Task: estimate the r2SCAN+rVV10//rev-vdW-DF2 result for the bond-breaking step that turns adsorbed SiH2Cl into adsorbed SiH2 plus chlorine adatom on Ni/Si-terminated NiSi(111) (remark: the same calculation in rev-vdW-DF2 missed its lab check).
Answer: E_a from the adsorbed reactant 0.36 eV

Q: What does HSE give for a substitutional Gd impurity at the Ga site in corundum-type gallium oxide (remark: a charge may not be stable)?
A: The ZPL energy for electron capture by the +1 charge state is 4.14 eV, the relaxation energy for electron capture in charge state +1 is 1.41 eV, the mean phonon energy of the q → q − 1 electron-capture transition with q = +1 is 63 meV, the lower bound on the Huang–Rhys factor S for electron capture in charge state +1 is 22.6, the classical barrier for nonradiative electron capture in the +1 charge state is 1.32 eV and the peak photon energy emitted if electron capture by the +1 charge state is radiative is 2.73 eV.

Q: What does PBE0-D3(BJ)//ωB97X-D3(BJ) give for the dissociative attachment of a free electron to TiCl3Br (gas phase, products TiCl2Br⁻ and Cl) (remark: not checked against measurements)?
A: The thermochemical onset at 0 K is 1.67 eV.

Q: What does PBEsol ΔSCF on HSE06 geometries give for an O atom (bonded to 2 Al at 1.69 to 1.71 Å with an angle of 98°; 2.9 Å from the defect's centre; 5.1 Å into the amorphous Al2O3 from the interface at the Ga face (0001) of GaN) at an O vacancy (charge +2; 4.8 Å into the amorphous Al2O3 from the interface at the Ga face (0001) of GaN) in a stack of Al2O3 on GaN(0001) (remark: atoms' shifts narrowly missed their lab check; one small model of the interface; the glass has partly ordered; includes a wider rearrangement of the stack)?
A: The defect-induced shift in the O 1s binding energy of the same atom is -0.45 eV, the initial-state contribution to the O 1s core-level shift relative to the same atom without the defect is -0.57 eV and the final-state term of ΔE_B(O 1s) relative to the same atom in the defect-free model is 0.12 eV.

Q: What does HSE06 on r2SCAN geometries give for an O atom (bonded to 1 In and 2 Ga at 1.84 to 2.12 Å) in amorphous In-Ga oxide (In:Ga = 1:1) (defect-free, quenched sample 1) (remark: such values missed their lab check; a learned potential made the glass)?
A: The ¹⁷O NMR quadrupolar coupling parameter C_Q is 3.89 MHz.

Q: What does HSE06 + Boltzmann transport with a constant mean free path give for orthorhombic Pd5Al3 (Pbam) (structure optimized with r2SCAN, axes chosen so that b > a > c) (remark: the same calculation in r2SCAN missed its lab check; a component's sign depends on the scattering that is assumed)?
A: The ordinary R_H (B ∥ a, B → 0, 295 K) is -2.57 ×10⁻¹⁰ m³/C, the low-field Hall coefficient R_0 for H ∥ b at T = 295 K is -4.96 ×10⁻¹⁰ m³/C, the ordinary Hall resistivity per unit field ρ_H/B at 295 K for weak B along c (negative for electron-like conduction) is -4.38 ×10⁻¹⁰ m³/C and the orientation-averaged normal Hall coefficient at 295 K (low field, negative for n-type conduction) is -3.97 ×10⁻¹⁰ m³/C.

Task: estimate the CCSD(T)//PBE0-D3(BJ) result for the gas-phase reaction Ga(NEt2)3 → GaH(NEt2)2 + EtN=CHMe (remark: not checked against measurements).
Answer: H_TS − H_reactants at 298 K, single step 167.4 kJ mol⁻¹

Q: What does a mean-field microkinetic model on rev-vdW-DF2 (worse than guessing on published processes) give for thermal ALD Rh on Rh(111), pulse sequence Rh(CH2CHCH2)(CO)2 → O2 → NH3 (doses: 10 Pa for 2 s then 100 Pa for 10 s then 100 Pa for 10 s, with 5 s purges) (remark: this model missed its lab check; depends on steps whose barriers are unknown; the model has no sink for the precursor's carbon, so any that stays limits growth; rests on which adsorbates are assumed to crowd each other; the precursor may go on decomposing, so the real window may end far lower; the film may be impure)?
A: The T_low of the atomic layer deposition window, scanned from 50 to 400 °C is 175 °C.

Q: What does r2SCAN+rVV10//rev-vdW-DF2 give for BHI2 adsorbed on the Mo (321) facet (remark: the same calculation in rev-vdW-DF2 missed its lab check; some starts fell apart, so it may be short-lived)?
A: The surface binding energy of the adsorbate, E_b (negative if bound) is -1.57 eV and the ΔE_f (vs. HI(g), BH3(g), H2(g)) is -2.83 eV.

Q: What does r2SCAN+rVV10 give for one NH3 molecule in organosilicate glass (SiCOH) with two methyl groups to three Si (modelled as Si27C18O45H54) (at one cell's lowest site, centred 2.29 Å from the nearest atom of the undisturbed glass, closest contact N to Si 2.03 Å) (remark: not checked against measurements; the glass is a bond-switching model)?
A: The E(host + dissolved gas) − E(host) − E(free gas) is -0.51 eV and the zero-point energy correction to the solution energy is 0.16 eV.

Q: What does r2SCAN+rVV10 give for NH on clean NiAl(110) (adsorbed without dissociation, 1.08/nm²)?
A: The shortest bond length between an N atom of the adsorbate and an Ni atom of the surface is 1.96 Å, the shortest bond length between an N atom of the adsorbate and an Al atom of the surface is 1.88 Å and the largest change in N-H bond length on adsorption is -0.026 Å.

Q: What does r2SCAN+rVV10 give for a freestanding Hf0.5Zr0.5O2 membrane with (110) faces and 6 cation layers, derived from the tetragonal P42/nmc polymorph (3 H2O adsorbed on each side of the slab per 26 Å² cell, Hf and Zr on alternating planes, indexed to a 3.6 × 3.6 × 5.2 Å bulk cell) (remark: not checked against measurements; some molecules are loosely bound and turn easily; sensitive to the arrangement of H; the k-mesh can miss a band edge)?
A: The E_vac − E_VBM at the surface with the higher E_vac is 6.23 eV, the lower of the two faces' vacuum levels minus the valence band edge energy is 5.92 eV, the E_vac − E_CBM at the surface with the higher vacuum level is 1.41 eV, the lower-vacuum-level-side electron affinity is 1.09 eV and the theoretical E_g (counting any surface states) is 4.83 eV.

Task: estimate the RPBE-D3//r2SCAN+rVV10 result for vinyltrimethylsilane adsorbed on α-cristobalite SiO2(101) with 4.9 single silanols per nm² (adsorbed without dissociation, 0.61/nm²) (remark: the same calculation in r2SCAN+rVV10 missed its lab check).
Answer: adsorption energy, negative when adsorption is favourable -0.61 eV

Q: What does HSE give for Hf0.5Zr0.5O2 in the monoclinic P21/c structure, Al content 6.25% of cation sites, oxygen-vacancy content 1.56% compensating and 3.12% uncompensated, per oxygen site (no applied stress, one SQS realization with cell contents Hf15Zr15Al2O61) (remark: not checked against measurements)?
A: The shortest pseudocubic lattice parameter is 5.123 Å, the intermediate pseudocubic lattice parameter is 5.146 Å and the length of the longest pseudocubic cell edge is 5.294 Å.

Task: estimate the harmonic transition-state theory on RPBE//rev-vdW-DF2 result for HCOOH* dissociation into HCO* and OH* on Cu(111) (remark: the reactant is unbound in this method, so this means little).
Answer: log₁₀ of the forward rate constant k_f (s⁻¹) at 200 °C -5.5, log₁₀ of the forward rate constant k_f (s⁻¹) at 300 °C -2.5 and log₁₀ of the forward rate constant k_f (s⁻¹) at 400 °C -0.4

Task: estimate the DD-RSH-CAM result for a substitutional C impurity at the Mo site in 2H-molybdenum disulfide.
Answer: ZPL energy for electron capture by the 0 charge state 0.99 eV, relaxation energy for electron capture in charge state 0 0.08 eV, mean phonon energy of the q → q − 1 electron-capture transition with q = 0 31 meV, lower bound on the Huang–Rhys factor S for electron capture in charge state 0 2.5, classical barrier for nonradiative electron capture in the 0 charge state 2.69 eV and peak photon energy emitted if electron capture by the 0 charge state is radiative 0.91 eV

Q: What does harmonic transition-state theory on r2SCAN+rVV10//rev-vdW-DF2 give for breakdown of CH3C already adsorbed on Al/Sc-terminated Al3Sc(111) into CH3* and adsorbed C (remark: the same calculation in rev-vdW-DF2 missed its lab check on barriers)?
A: The log₁₀ of the forward rate constant k_f (s⁻¹) at 200 °C is -4.0, the log₁₀ of the forward rate constant k_f (s⁻¹) at 300 °C is -0.9 and the log₁₀ of the forward rate constant k_f (s⁻¹) at 400 °C is 1.3.

Q: What does HSE give for a pair made of a substitutional B impurity at the Si site and a vacancy on the N sublattice in β-silicon nitride (charge +1, spin 1/2, on the N site with 3 Si at a mean 1.73 Å, about Cs symmetry, nucleus: N with 3 Si at 1.73 to 1.75 Å, 3.36 Å from the atom with the most spin, mean of 2 alike) (remark: this charge is never the stable one)?
A: The smallest-magnitude principal value of the ¹⁴N hyperfine tensor is 0.17 MHz, the intermediate-magnitude principal value of the ¹⁴N hyperfine tensor is 0.18 MHz, the A(¹⁴N) principal value (largest in magnitude) is 2.97 MHz and the core polarisation term of the ¹⁴N isotropic HFCC is -0.79 MHz.

Q: What does r2SCAN-D4//ωB97X-D3(BJ) give for the gas-phase dissociative ionization e⁻ + HfCl3(NEtMe) → HfCl2(NEtMe) + Cl⁺ + 2 e⁻ (remark: not checked against measurements)?
A: The thermochemical onset at 0 K is 18.35 eV.

Q: What does ωB97M-V/SMD//B3LYP-D4 give for the aqueous cleavage of the Zr-O bond of ZrF3-OZr(OH)3 (a cluster model of ZrO2) by HCl (3 further explicit waters, etchant at 1 mol/L, its parts already together, a path on which the metal first binds the new group) (remark: this method missed its lab check; the metal has fewer neighbors than in many solids, so may react far more easily than its film; the metal may hold too few waters; ωB97M-V's barriers on metals are below measured ones; forms with a further bridge, which can be much lower, were left out)?
A: The Gibbs free energy barrier at 25 °C (largest rise from the reactants or any preceding minimum, including off-path minima) is 60.8 kJ mol⁻¹ and the per-bond log10 TST rate (rate in s⁻¹) for 1 M preassociated etchant at T = 25 °C is 2.1.

Q: What does ωB97M-V//ωB97X-D3(BJ) give for gaseous SiF4(NH3) (name: amminetetrafluorosilicon)?
A: The energy of the optimised cation (weakly bound fragments) relative to the cation at the neutral geometry is -2.72 eV.

Task: estimate the r2SCAN ΔSCF on r2SCAN+rVV10 geometries result for an N atom (bonded to 2 C and Ta; N-C 1.45 Å, N-Ta 2.08 Å) of intact adsorbed Ta(NMe2)5 on adsorbate-free Ir(111) (adsorption density 0.98 nm⁻²) (remark: not checked against measurements; partly dissociated, with a bond stretched by over 18%).
Answer: initial-state part of the N 1s shift (relative to N bonded to 2 C and Ta in gaseous Ta(NMe2)5, 1.45, 1.45 and 2.04 Å from its heavy neighbours, after adding the adsorbate-free surface's work function) 2.08 eV

Q: What does ωB97M-V//ωB97X-D3(BJ) give for dissociative attachment of an electron to an isolated Al(SH) molecule yielding SH⁻ and atomic Al (remark: not checked against measurements)?
A: The thermochemical onset at 0 K is 1.71 eV.

Q: What does HSE give for O interstitial in an amorphous ZrO2 stack between TiN(001) electrodes with 5.2 nm⁻² excess O (1.7 Å from the outermost atomic plane of the electrode at interface 2, 8.6×10¹³ cm⁻²) (remark: one site in one model; includes a wider rearrangement of the stack; not checked against measurements)?
A: The E^f at E_F of the metal electrode, vs. O2 molecules is -1.23 eV.